1. C11H13FN2O5 in #2: r2SCAN+rVV10 bulk over shear modulus 2.11, longitudinal sound speed 4.34 km/s, transverse sound speed 2.34 km/s, mean sound speed 2.61 km/s, Debye temperature 380 K, minimum lattice thermal conductivity 1.2 W/(m K)
2. LaIrGa2 in P21/m: r²SCAN (remark: metallic, and in good metals electrons carry most of the heat) bulk over shear modulus 3.24, longitudinal sound speed 3.56 km/s, transverse sound speed 1.67 km/s, mean sound speed 1.88 km/s, Debye temperature 205 K, minimum lattice thermal conductivity 0.52 W/(m K)
3. Ti6PtZn in #200: r²SCAN (remark: metallic, and in good metals electrons carry most of the heat) bulk over shear modulus 2.36, longitudinal sound speed 5.51 km/s, transverse sound speed 2.87 km/s, mean sound speed 3.21 km/s, Debye temperature 379 K, minimum lattice thermal conductivity 0.99 W/(m K)
4. Ta3WIr4 in #47: r²SCAN (remark: metallic, and in good metals electrons carry most of the heat) bulk over shear modulus 2.21, longitudinal sound speed 4.98 km/s, transverse sound speed 2.64 km/s, mean sound speed 2.95 km/s, Debye temperature 352 K, minimum lattice thermal conductivity 0.91 W/(m K)
5. Sc4Mg3Ga in #123: r²SCAN (remark: metallic, and in good metals electrons carry most of the heat) bulk over shear modulus 1.78, longitudinal sound speed 5.74 km/s, transverse sound speed 3.25 km/s, mean sound speed 3.62 km/s, Debye temperature 384 K, minimum lattice thermal conductivity 0.87 W/(m K)
6. KYBeF6 in #11: r²SCAN bulk over shear modulus 1.96, longitudinal sound speed 5.01 km/s, transverse sound speed 2.76 km/s, mean sound speed 3.08 km/s, Debye temperature 389 K, minimum lattice thermal conductivity 1.1 W/(m K)
7. Sb16Se3 in #166: r2SCAN+rVV10 (remark: metallic, and in good metals electrons carry most of the heat) bulk over shear modulus 1.58, longitudinal sound speed 3.42 km/s, transverse sound speed 2.01 km/s, mean sound speed 2.22 km/s, Debye temperature 214 K, minimum lattice thermal conductivity 0.43 W/(m K)
8. PdTi2S4 in #227: r²SCAN (remark: metallic, and in good metals electrons carry most of the heat) bulk over shear modulus 3.58, longitudinal sound speed 5.87 km/s, transverse sound speed 2.65 km/s, mean sound speed 2.99 km/s, Debye temperature 337 K, minimum lattice thermal conductivity 0.89 W/(m K)
9. ScZr2Rh in P4mm: r²SCAN (remark: metallic, and in good metals electrons carry most of the heat) bulk over shear modulus 2.43, longitudinal sound speed 4.89 km/s, transverse sound speed 2.52 km/s, mean sound speed 2.82 km/s, Debye temperature 307 K, minimum lattice thermal conductivity 0.74 W/(m K)
10. MnNb4O12 in P1: r2SCAN+U bulk over shear modulus 1.55, longitudinal sound speed 5.87 km/s, transverse sound speed 3.45 km/s, mean sound speed 3.83 km/s, Debye temperature 491 K, minimum lattice thermal conductivity 1.3 W/(m K)
11. Ta11Ru in #71: r²SCAN (remark: metallic, and in good metals electrons carry most of the heat) bulk over shear modulus 3.01, longitudinal sound speed 4.32 km/s, transverse sound speed 2.08 km/s, mean sound speed 2.33 km/s, Debye temperature 267 K, minimum lattice thermal conductivity 0.70 W/(m K)
12. SnSbSe2 in P21/m: r2SCAN+rVV10 (remark: metallic, and in good metals electrons carry most of the heat) bulk over shear modulus 1.93, longitudinal sound speed 2.82 km/s, transverse sound speed 1.56 km/s, mean sound speed 1.74 km/s, Debye temperature 171 K, minimum lattice thermal conductivity 0.36 W/(m K)
13. MgPt4Zn2Ge in P4/mmm: r²SCAN (remark: metallic, and in good metals electrons carry most of the heat) bulk over shear modulus 2.79, longitudinal sound speed 4.30 km/s, transverse sound speed 2.12 km/s, mean sound speed 2.38 km/s, Debye temperature 289 K, minimum lattice thermal conductivity 0.79 W/(m K)
14. TiCr2Mn in #216: r²SCAN (remark: metallic, and in good metals electrons carry most of the heat) bulk over shear modulus 1.44, longitudinal sound speed 5.37 km/s, transverse sound speed 3.22 km/s, mean sound speed 3.57 km/s, Debye temperature 448 K, minimum lattice thermal conductivity 1.2 W/(m K)
15. Ca3Ga4Si2 in #12: r²SCAN (remark: metallic, and in good metals electrons carry most of the heat) bulk over shear modulus 1.28, longitudinal sound speed 5.64 km/s, transverse sound speed 3.49 km/s, mean sound speed 3.85 km/s, Debye temperature 409 K, minimum lattice thermal conductivity 0.90 W/(m K)
16. Pd4Ag in R-3m: r²SCAN (remark: metallic, and in good metals electrons carry most of the heat) bulk over shear modulus 3.26, longitudinal sound speed 4.50 km/s, transverse sound speed 2.10 km/s, mean sound speed 2.36 km/s, Debye temperature 283 K, minimum lattice thermal conductivity 0.78 W/(m K)
17. Cr6AlP in Pm-3: r²SCAN (remark: metallic, and in good metals electrons carry most of the heat) bulk over shear modulus 0.73, longitudinal sound speed 6.53 km/s, transverse sound speed 4.55 km/s, mean sound speed 4.94 km/s, Debye temperature 646 K, minimum lattice thermal conductivity 1.7 W/(m K)
18. ordered In0.5Ga0.5N in #26: r²SCAN bulk over shear modulus 2.11, longitudinal sound speed 6.38 km/s, transverse sound speed 3.44 km/s, mean sound speed 3.84 km/s, Debye temperature 482 K, minimum lattice thermal conductivity 1.3 W/(m K)
19. Y3PtIn3Sn2 in #189: r²SCAN (remark: metallic, and in good metals electrons carry most of the heat) bulk over shear modulus 2.70, longitudinal sound speed 3.69 km/s, transverse sound speed 1.84 km/s, mean sound speed 2.06 km/s, Debye temperature 212 K, minimum lattice thermal conductivity 0.49 W/(m K)
20. RbGaH2AsO4F3 in #15: r²SCAN bulk over shear modulus 1.79, longitudinal sound speed 3.78 km/s, transverse sound speed 2.14 km/s, mean sound speed 2.38 km/s, Debye temperature 298 K, minimum lattice thermal conductivity 0.80 W/(m K)
21. BaNbO2(AsO4) in #14: r²SCAN bulk over shear modulus 2.36, longitudinal sound speed 4.63 km/s, transverse sound speed 2.41 km/s, mean sound speed 2.70 km/s, Debye temperature 321 K, minimum lattice thermal conductivity 0.84 W/(m K)
22. Y3ZnTe in #12: r2SCAN+rVV10 (remark: metallic, and in good metals electrons carry most of the heat) bulk over shear modulus 1.73, longitudinal sound speed 4.36 km/s, transverse sound speed 2.49 km/s, mean sound speed 2.77 km/s, Debye temperature 275 K, minimum lattice thermal conductivity 0.58 W/(m K)
23. Sc2CoNi in #225: r²SCAN (remark: metallic, and in good metals electrons carry most of the heat) bulk over shear modulus 1.64, longitudinal sound speed 5.93 km/s, transverse sound speed 3.44 km/s, mean sound speed 3.82 km/s, Debye temperature 453 K, minimum lattice thermal conductivity 1.1 W/(m K)
24. K2BiF5 in Pnma: r²SCAN bulk over shear modulus 2.09, longitudinal sound speed 3.28 km/s, transverse sound speed 1.77 km/s, mean sound speed 1.98 km/s, Debye temperature 227 K, minimum lattice thermal conductivity 0.57 W/(m K)
25. MgCdS2 in Pmn21: r²SCAN bulk over shear modulus 2.74, longitudinal sound speed 4.60 km/s, transverse sound speed 2.28 km/s, mean sound speed 2.56 km/s, Debye temperature 272 K, minimum lattice thermal conductivity 0.65 W/(m K)
26. Ba12P5N2 in #12: r2SCAN+rVV10 bulk over shear modulus 3.47, longitudinal sound speed 3.15 km/s, transverse sound speed 1.44 km/s, mean sound speed 1.62 km/s, Debye temperature 145 K, minimum lattice thermal conductivity 0.30 W/(m K)
27. Y4Ru3Ag in #123: r²SCAN (remark: metallic, and in good metals electrons carry most of the heat) bulk over shear modulus 2.37, longitudinal sound speed 4.47 km/s, transverse sound speed 2.33 km/s, mean sound speed 2.60 km/s, Debye temperature 282 K, minimum lattice thermal conductivity 0.67 W/(m K)
28. LaBiO2S in #11: r²SCAN bulk over shear modulus 2.65, longitudinal sound speed 4.07 km/s, transverse sound speed 2.04 km/s, mean sound speed 2.29 km/s, Debye temperature 250 K, minimum lattice thermal conductivity 0.61 W/(m K)
29. Mg4Bi2N in #139: r²SCAN (remark: metallic, and in good metals electrons carry most of the heat) bulk over shear modulus 2.79, longitudinal sound speed 3.80 km/s, transverse sound speed 1.87 km/s, mean sound speed 2.10 km/s, Debye temperature 229 K, minimum lattice thermal conductivity 0.56 W/(m K)
30. C8H16N2O2 in P21/c: r2SCAN+rVV10 bulk over shear modulus 1.90, longitudinal sound speed 4.17 km/s, transverse sound speed 2.32 km/s, mean sound speed 2.58 km/s, Debye temperature 377 K, minimum lattice thermal conductivity 1.2 W/(m K)
31. Sr3TaO6 in #14: r²SCAN bulk over shear modulus 2.31, longitudinal sound speed 5.33 km/s, transverse sound speed 2.79 km/s, mean sound speed 3.12 km/s, Debye temperature 375 K, minimum lattice thermal conductivity 0.99 W/(m K)
32. Yb2IrIn8 in #123: r²SCAN (remark: metallic, and in good metals electrons carry most of the heat) bulk over shear modulus 1.76, longitudinal sound speed 3.49 km/s, transverse sound speed 1.99 km/s, mean sound speed 2.21 km/s, Debye temperature 230 K, minimum lattice thermal conductivity 0.51 W/(m K)